First-principles data

r²SCAN run on Ta5Ru6Zn in Cmmm finished: average QTAIM atomic volume of Ta = 13.2 Å3, average QTAIM atomic volume of Ru = 17.7 Å3, average QTAIM atomic volume of Zn = 11.3 Å3
r²SCAN+rVV10 run on La1 Sb1 Sn1 in Cmcm, Mössbauer hyperfine parameters of 121Sb finished: chemical isomer shift of antimony with respect to InSb = -0.86 mm/s, Sb quadrupole coupling constant = -15.96 mm/s, EFG tensor eigenvalue V_zz for Sb = 36.4 ×10²¹ V/m², η of the EFG at Sb = 0.85
r²SCAN run on Ag1 Pd14 Ti1 in P4/mmm finished: unscreened Drude plasma energy = 4.55 eV, lowest of the three principal unscreened plasma energies = 3.98 eV, lowest plasmon energy = 7.95 eV, plasmonic quality factor −ε_1/ε_2 at 633 nm = 0.61, solar absorptivity of the opaque material = 28 %, VLT (10 nm film) = 19 %
r²SCAN run on LaGaAl2 in Amm2 finished: La 5d partial density of states at the Fermi level per eV per La atom = 0.47, La 4f partial density of states at the Fermi level per eV per La atom = 0.068, Ga 4s partial density of states at the Fermi level per eV per Ga atom = 0.018, Ga 4p partial density of states at the Fermi level per eV per Ga atom = 0.21, Al 3p partial density of states at the Fermi level per eV per Al atom = 0.21
r²SCAN run on Bi2 Ge2 Zr5 in Cmce finished: average interband contribution to Im(ε) in the 800–2500 nm range = 36
r²SCAN run on K1 Lu1 O7 P2 in P21/c finished: C46 = -1.9 GPa
r²SCAN run on Ta12Sn3Bi in Pmmm finished: Drude plasma frequency = 3.31 eV, rms Fermi velocity ⟨v_F²⟩^(1/2) = 2.81 ×10⁵ m/s, λ × ρ_0 = 14.6 ×10⁻¹⁶ Ω m², minimum plasma frequency = 3.28 eV, ω_p,max = 3.34 eV, figure of merit ρλ along the optimal transport axis = 14.1 ×10⁻¹⁶ Ω m²
r²SCAN run on In1 Pd3 Sn2 in Cmcm finished: energy width ΔE of the hyperbolic window = 0.17 eV, average interband contribution to Im(ε) in the 800–2500 nm range = 29
r²SCAN+rVV10 run on Ce1 Se1 Te1 in Immm finished: bulk resistivity times mean free path along the axis where the product is largest = 388 ×10⁻¹⁶ Ω m², spin polarization of the current = -55 %
r²SCAN run on Hf5Bi in Cmmm finished: density of electronic states at ε_F = 1.12 per eV per atom
r²SCAN+rVV10 run on K2U2HfS6 in C2/m finished: per-atom electron population of the occupied K(3p) states = 6.0, DOS-weighted average of E − E_F over occupied K 3p states = -15.11 eV, per-atom electron population of the occupied U(6d) states = 2.1, per-atom electron population of the occupied U(5f) states = 3.1, DOS-weighted average of E − E_F over occupied U 5f states = -0.69 eV, per-atom electron population of the occupied Hf(5d) states = 2.6
r²SCAN + spin-orbit coupling run on Ba1 Hg1 Sb2 Sr1 in Cmc21 finished: Δ_SO = 0.57 eV, SOC-induced valence-band spin splitting = 31 meV, valence-band spin-splitting coefficient α = 1.1 eV Å, conduction-band spin splitting Δ_c = 18 meV, coefficient α of the linear-in-k spin splitting in the conduction band = 0.70 eV Å
r²SCAN run on Ga4 Ge2 La3 in C2/m (remark: metallic, and in good metals electrons carry most of the heat) finished: K/μ = 1.26, longitudinal sound velocity = 4.70 km/s, S-wave velocity V_S = 2.92 km/s, average sound velocity = 3.22 km/s, Debye temperature (Θ_D) = 334 K, lower limit of lattice thermal conductivity = 0.71 W/mK
r²SCAN run on YPt2Al9 in I41/amd finished: formation enthalpy = -0.56 eV/atom
r²SCAN run on Ir3 Zr5 in P63/mcm finished: ⟨q_Bader⟩(Zr) = 1.40 e, ⟨q_Bader⟩(Ir) = -2.33 e
r²SCAN run on Cu6 Ga1 Sn1 in P-6m2 finished: unscreened Drude plasma energy = 7.80 eV, lowest of the three principal unscreened plasma energies = 7.64 eV, lowest plasmon energy = 14.18 eV, plasmonic quality factor −ε_1/ε_2 at 633 nm = 0.50, solar absorptivity of the opaque material = 25 %, VLT (10 nm film) = 34 %